Calculated properties

Si substituting for Ni at the (011) twin boundary in MnP-type NiSi (1.51 solute atoms per nm²) was studied in DFT (PBEsol) (remark: not checked against measurements), where its segregation energy from the same sort of site in bulk NiSi (negative if bound) (most stable site) equals -0.39 eV.